First-principles data

[HSE] InSe [I4/mcm], on the lattice of InTe: theoretical electronic band gap = 0.69 eV; vs lab value: unstrained InSe (ε and β): band gap 1.25 eV (298 K, direct, approximate)
[PBE0@PBE] K6BiSbO8 [P2]: theoretical electronic band gap = 3.41 eV
[MACE-MPA-0 (machine-learned potential)] AlCNb2 MAX phase [P6_3/mmc]: lowest optical phonon frequency at Γ (imaginary shown as negative) = 72.46 cm^-1
[GGA-PBEsol] tetragonal As3GaIn2 [I-4m2]: volume per atom = 26.3 Å³/atom
[HSE06@PBE] triclinic As2S3 [P-1], -0.75% [100] uniaxial strain: theoretical minimum direct band gap = 2.661 eV; vs lab value: unstrained As2S3 (phase not stated): smallest direct gap 2.9 eV (single crystal, optical absorption and reflectivity)
[r²SCAN] HfMoN2 [P4/mmm]: density of states within about 0.2 eV of the Fermi energy = 0.617 states/eV per atom, ⟨vF⟩ = 4.821 10⁵ m/s
[r²SCAN] Na4FeO3 [Cc], spins alternating (001) planes: total magnetic moment per atom = 0.00 Bohr magnetons per atom
[PBE0] monoclinic O9Pb3Ti2Zr [Cm]: theoretical electronic band gap = 4.08 eV
[r²SCAN] cubic AgO3V [Fd-3m]: G_VRH = 49.96 GPa, polycrystalline Young's modulus (Hill) = 136.0 GPa, elastic stiffness coefficient c11 = 207.0 GPa, elastic stiffness coefficient c12 = 141.8 GPa, elastic stiffness coefficient c44 = 66.53 GPa
[GGA-PBEsol] PbBi2TiO6 [R3], +2% biaxial strain in the (0001) plane, other dimensions held: ε(0) = 50.7
[HSE06@PBE] wurtzite AlN [P63mc], -2.4% uniaxial strain along [11-20]: theoretical minimum direct band gap = 5.720 eV; vs lab value: unstrained AlN (2H, P63mc): band gap 6.2 eV (300 K)
[GGA-PBE] monoclinic AlGa4N6Sc [Cm]: θD from elastic constants = 598.1 K